aminated monoclinic HfO2(001), with 3.8 bridging NH2 and 3.8 bridging OH per nm², reaction MoCl5 → MoCl4* + Cl*, 1.06 nm² cell, gas at 10 Pa
functional: transition-state theory on r2SCAN+rVV10
remark: this method missed its lab check on sticking probabilities; a higher saddle may lie on the way; an unconfirmed saddle; the adsorbed molecule has a nearly broken bond; the product can fall back, so it assumes a further step that takes 1 s; the saddle may be that of another motion; the slab has a lower form; with estimated vibrations
log10 of the net rate per site in s⁻¹, ignoring competing reactions (150 °C): 0.3
log10 of the net rate per site in s⁻¹, ignoring competing reactions (250 °C): 0.3
log10 of the net rate per site in s⁻¹, ignoring competing reactions (350 °C): 0.2
log10 of the net rate per site in s⁻¹, ignoring competing reactions (450 °C): -1.2

clean Ru(0001) surface, reaction HfCl4 → HfCl3* + Cl* at a full inhibitor layer of 1,2-ethanedithiol (bound by ethanedithiol → C2H5S2* + ½ H2; 3.2 per nm²), less one molecule per cell,, surface cell area 1.57 nm², p = 10 Pa
functional: transition-state theory on r2SCAN+rVV10
remark: not checked against measurements; from a constrained structure, not a true saddle; the product can fall back, so it assumes a further step that takes 1 s; with estimated vibrations
log10 of the net rate per site in s⁻¹, ignoring competing reactions (150 °C): 2.0
log10 of the net rate per site in s⁻¹, ignoring competing reactions (250 °C): 1.7
log10 of the net rate per site in s⁻¹, ignoring competing reactions (350 °C): 1.5

clean (100)-oriented TiN surface, reaction [C6H3N3]H* + RuO4 → [C6H3N3]ORuO2(OH)* at a full inhibitor layer of benzotriazole (bound by benzotriazole → C6H4N3* + ½ H2; 5.0 per nm²), less one molecule per cell,, surface cell area 1.78 nm², p = 10 Pa
functional: transition-state theory on optB88-vdW//r2SCAN+rVV10
remark: not checked against measurements; the adsorbed precursor is ionized, so this holds only at about one per cell; with estimated vibrations
log10 of the net rate per site in s⁻¹, ignoring competing reactions (250 °C): -3.4

clean W(110) surface, reaction [C8H18O3P]* + MoCl5 → Cl* + [C8H18O3P]MoCl4* at a full inhibitor layer of octylphosphonic acid (bound by OctPO3H2 → PC8H18O3* + ½ H2; 5.4 per nm²), less one molecule per cell,, surface cell area 1.48 nm², p = 10 Pa
functional: transition-state theory on r2SCAN+rVV10
remark: not checked against measurements; from a constrained structure, not a true saddle; the adsorbed precursor is ionized, so this holds only at about one per cell; the product can fall back, so it assumes a further step that takes 1 s; the reference layer relaxed to a lower form; with estimated vibrations
log10 of the net rate per site in s⁻¹, ignoring competing reactions (250 °C): 4.1
log10 of the net rate per site in s⁻¹, ignoring competing reactions (400 °C): 3.8
log10 of the net rate per site in s⁻¹, ignoring competing reactions (550 °C): 0.9

amorphous SiO₂ surface with an OH density of 4.1 nm⁻² and chemisorbed O-Ru(EtCp)* formed when Ru(EtCp)(NC4H4) reacts at O-H* and releases pyrrole, reaction Ru(EtCp)* + H2 → RuH(EtCp)* + H* (with that H on an atom that held the fragment), surface cell area 1.45 nm², p = 10 Pa
functional: transition-state theory on optB88-vdW//r2SCAN+rVV10
remark: not checked against measurements; no saddle was found; one patch of a glass that a learned potential made; the precursor's own reaction is doubtful; the product can fall back, so it assumes a further step that takes 1 s; the slab has a lower form
log10 of the net rate per site in s⁻¹, ignoring competing reactions (150 °C): -18.2
log10 of the net rate per site in s⁻¹, ignoring competing reactions (250 °C): -16.8
log10 of the net rate per site in s⁻¹, ignoring competing reactions (350 °C): -15.8
log10 of the net rate per site in s⁻¹, ignoring competing reactions (450 °C): -15.1